DFT results

[r2SCAN+rVV10] EtOH adsorbed on hydroxylated β-Ga2O3(010), with 5.8 terminal OH and 5.8 bridging OH per nm², molecular adsorbate, areal density 0.73 nm⁻²: net Bader charge of the adsorbate = 0.05 e, E_vac(after adsorption) − E_vac(before adsorption) = -0.35 eV
[r2SCAN+rVV10] O3 on free-standing monolayer MoS2 with 1/16 of the top-layer S atoms removed, molecular adsorbate, areal density 0.72 nm⁻² (remark: at best metastable, as a reacted form is lower in r2SCAN+rVV10): net Bader charge of the adsorbate = -1.17 e, E_vac(after adsorption) − E_vac(before adsorption) = 0.12 eV
[rev-vdW-DF2] AlHI adsorbed on the Mo (110) facet (remark: an adsorbate has partly split; some starts fell apart, so it may be short-lived): net Bader charge of the adsorbate = -0.29 e, work function shift on adsorption at 1 adsorbate per 1.12 nm² = -0.43 eV, ω_max of the adsorbate (harmonic) = 1315 cm-1
[r2SCAN+rVV10] aniline adsorbed on 4H-SiC(0001), with one H on each top Si atom, molecular adsorbate, areal density 1.02 nm⁻²: net Bader charge of the adsorbate = 0.01 e, E_vac(after adsorption) − E_vac(before adsorption) = 0.22 eV
[rev-vdW-DF2] CH3 on CH-precovered Ir(111) (7.8 CH/nm²), 1.03 nm² surface supercell: net Bader charge of the adsorbate = -0.15 e, ΔΦ_ads = 0.02 eV, ω_max of the adsorbate (harmonic) = 3029 cm-1
[rev-vdW-DF2] CH2CH2OH(ad) on a Ru(0001) slab preloaded with 1.9 C5H4Et groups per nm², 1.59 nm² surface supercell: net Bader charge of the adsorbate = -0.33 e, ΔΦ_ads = -0.21 eV, ω_max of the adsorbate (harmonic) = 3429 cm-1
[r2SCAN+rVV10] WF6 adsorbed on hydroxylated m-ZrO2(-111), 4.5 bridging OH nm⁻², molecular adsorbate, areal density 0.75 nm⁻² (remark: a bond of the surface opens): net Bader charge of the adsorbate = -0.54 e, E_vac(after adsorption) − E_vac(before adsorption) = 0.91 eV
[rev-vdW-DF2] CHCHCCHCH adsorbed on the Ni (111) facet: net Bader charge of the adsorbate = -0.98 e, work function shift on adsorption at 1 adsorbate per 0.85 nm² = -0.79 eV, ω_max of the adsorbate (harmonic) = 2964 cm-1
[rev-vdW-DF2] C2H5* on Al-terminated θ-CuAl2(001) with 10.9 N* per nm² already present, 1.46 nm² surface supercell (remark: the surface itself rearranges; may include a further rebuilding of the surface): net Bader charge of the adsorbate = -0.76 e, ΔΦ_ads = 0.28 eV, ω_max of the adsorbate (harmonic) = 2957 cm-1
[rev-vdW-DF2] CHCHCO adsorbed on the Co (0001) facet: net Bader charge of the adsorbate = -1.01 e, work function shift on adsorption at 1 adsorbate per 0.85 nm² = -0.25 eV, ω_max of the adsorbate (harmonic) = 3009 cm-1
[rev-vdW-DF2] Ti(HN(CH3)2)(N(CH3)2)(NH2) adsorbed on N/Ti-terminated TiN(100): net Bader charge of the adsorbate = 0.10 e, work function shift on adsorption at 1 adsorbate per 1.07 nm² = -0.98 eV, ω_max of the adsorbate (harmonic) = 3431 cm-1
[r2SCAN+rVV10] WF6/Ge(100)-(2×1)-Cl (one Cl bonded to each dimer atom), molecular adsorbate, areal density 0.78 nm⁻²: net Bader charge of the adsorbate = -0.05 e, E_vac(after adsorption) − E_vac(before adsorption) = -0.04 eV
[r2SCAN+rVV10] atomic H adsorbed on β-Si3N4(0001) with 6.0 OH and 6.0 NH per nm², coverage 0.67 per nm² (remark: the surface is metastable, as it has a lower form): net Bader charge of the adsorbate = 0.01 e, E_vac(after adsorption) − E_vac(before adsorption) = -0.01 eV, absolute net spin population of the adsorbate from Hirshfeld analysis = 0.81 Bohr magnetons
[rev-vdW-DF2] (CH3)3CNH(ads) on Mo5Si3(110) with Si termination: net Bader charge of the adsorbate = -0.44 e, work function shift on adsorption at 1 adsorbate per 1.01 nm² = -0.61 eV, ω_max of the adsorbate (harmonic) = 3285 cm-1
[r2SCAN+rVV10] SiMe3(NHSiMe3) adsorbed on fluorinated monoclinic HfO2(001), with 7.6 bridging F per nm², coverage 0.95 per nm², intact (remark: one of several forms of this termination; the surface is metastable, as it has a lower form): net Bader charge of the adsorbate = 0.10 e, E_vac(after adsorption) − E_vac(before adsorption) = -0.76 eV
[r2SCAN+rVV10] SiMe3Cl adsorbed on fluorinated rutile TiO2(110), with 5.2 terminal F and 5.2 bridging F per nm², coverage 0.87 per nm², intact (remark: the surface is metastable, as it has a lower form): net Bader charge of the adsorbate = 0.04 e, E_vac(after adsorption) − E_vac(before adsorption) = -0.43 eV
[r2SCAN+rVV10] SiPh(OMe)3 adsorbed on bare Cu2O(111), coverage 0.81 per nm², intact (remark: the surface is metastable, as it has a lower form): net Bader charge of the adsorbate = 0.16 e, E_vac(after adsorption) − E_vac(before adsorption) = -1.17 eV
[r2SCAN+rVV10] P(OMe)3 adsorbed on α-cristobalite SiO2(101) with 4.9 single silanols per nm², coverage 0.61 per nm², intact: net Bader charge of the adsorbate = 0.05 e, E_vac(after adsorption) − E_vac(before adsorption) = -0.73 eV
[r2SCAN+rVV10] iPrOH adsorbed on θ-TaN(0001), with a full layer of NH in the places of the next N, molecular adsorbate, areal density 1.12 nm⁻² (remark: an idealized termination): net Bader charge of the adsorbate = -0.02 e, change in work function on adsorption (ΔΦ) = 0.20 eV
[rev-vdW-DF2] SiF2CH3 adsorbed on Si-terminated PtSi(011) (axes b < a < c): net Bader charge of the adsorbate = 0.05 e, work function shift on adsorption at 1 adsorbate per 1.58 nm² = 0.06 eV, ω_max of the adsorbate (harmonic) = 3027 cm-1
[r2SCAN+rVV10] AlMe2(OiPr) adsorbed on bare α-Al2O3(0001), coverage 0.73 per nm², intact (remark: at best metastable, as a reacted form is lower in r2SCAN+rVV10): net Bader charge of the adsorbate = 0.07 e, E_vac(after adsorption) − E_vac(before adsorption) = -0.59 eV
[r2SCAN+rVV10] SiCl4/Si(100)-(2×1)-F (one F bonded to each dimer atom), molecular adsorbate, areal density 0.85 nm⁻²: net Bader charge of the adsorbate = 0.04 e, E_vac(after adsorption) − E_vac(before adsorption) = -0.13 eV
[rev-vdW-DF2] TiBr4 adsorbed on silicon-terminated C54-TiSi2(111) after deposition of 8.8 at./nm² of silicon, 1.36 nm² surface supercell: net Bader charge of the adsorbate = -0.20 e, ΔΦ_ads = 0.52 eV, ω_max of the adsorbate (harmonic) = 338 cm-1
[r2SCAN+rVV10] AlMe3 adsorbed on bare wurtzite ZnO(10-10), molecular adsorbate, areal density 0.75 nm⁻² (remark: at best metastable, as a reacted form is lower in r2SCAN+rVV10): net Bader charge of the adsorbate = 0.26 e, E_vac(after adsorption) − E_vac(before adsorption) = 0.08 eV
[rev-vdW-DF2] cyclo[CCCHCHCH] adsorbed on Mo/Si-terminated tetragonal MoSi2(110): net Bader charge of the adsorbate = -1.73 e, work function shift on adsorption at 1 adsorbate per 1.25 nm² = -0.34 eV, ω_max of the adsorbate (harmonic) = 3125 cm-1
[r2SCAN+rVV10] SiH2(NMe2)2 adsorbed on bare NiAl(110), coverage 1.08 per nm², intact: net Bader charge of the adsorbate = -0.36 e, change in work function on adsorption (ΔΦ) = -1.54 eV
[rev-vdW-DF2] atomic B adsorbed on Ni-terminated δ-Ni2Si(100) (axes b < a < c): net Bader charge of the adsorbate = -0.35 e, work function shift on adsorption at 1 adsorbate per 1.05 nm² = 0.04 eV, ω_max of the adsorbate (harmonic) = 581 cm-1
[r2SCAN+rVV10] SiH2(NHtBu)2 adsorbed on Si0.5Ge0.5(100)-(2×1), with one H on each dimer atom, molecular adsorbate, areal density 0.41 nm⁻² (remark: one random arrangement of the alloy): net Bader charge of the adsorbate = 0.00 e, E_vac(after adsorption) − E_vac(before adsorption) = -0.20 eV
[rev-vdW-DF2] SiHN(C(CH3)(NCH3))(CH3)* on CoSi(100) (Co/Si termination): net Bader charge of the adsorbate = -0.11 e, work function shift on adsorption at 1 adsorbate per 1.17 nm² = -1.31 eV, ω_max of the adsorbate (harmonic) = 3085 cm-1
[rev-vdW-DF2] SiH3 adsorbed on Co/Si-terminated CoSi2(110): net Bader charge of the adsorbate = 0.01 e, work function shift on adsorption at 1 adsorbate per 1.21 nm² = -0.17 eV, ω_max of the adsorbate (harmonic) = 2161 cm-1
[rev-vdW-DF2] Ta(CH3O)2(ads) on TaSi2(10-12) with Si termination: net Bader charge of the adsorbate = 0.18 e, work function shift on adsorption at 1 adsorbate per 1.53 nm² = -0.72 eV, ω_max of the adsorbate (harmonic) = 3041 cm-1
[r2SCAN+rVV10] AlMe2Cl adsorbed on GaN(0001), with NH2 on three in four of the top Ga atoms and NH3 on the rest, molecular adsorbate, areal density 0.95 nm⁻² (remark: the slab has an unscreened polarization field): net Bader charge of the adsorbate = 0.00 e, E_vac(after adsorption) − E_vac(before adsorption) = 1.22 eV